First-principles data

PET-OMAD-S+D3(BJ) (machine-learned potential) run on niobium oxytrichloride [P4_2/mnm, no. 136], (001) in-plane biaxial strain of -1.2% finished: ΔE vs. the undeformed cell = 0.580 meV atom⁻¹, avg. in-plane stress (+ = tension) = -0.400 GPa
GGA-PBEsol run on ordered InP0.6As0.4 [I-4m2, no. 119] finished: VRH shear modulus G = 29.71 GPa, Hill Young's modulus EH = 76.80 GPa, elastic stiffness coefficient c11 = 108.1 GPa, elastic stiffness coefficient c12 = 28.45 GPa, elastic stiffness coefficient c13 = 48.74 GPa
PET-OMat-S (machine-learned potential) run on Ta2WMo2 [I4mm], -0.75% biaxial strain in the (001) plane finished: volume per atom = 16.6 A^3/atom
PET-OMat-S (machine-learned potential) run on NiCoSi [Pnma, no. 62] finished: volume per atom = 10.8 A^3/atom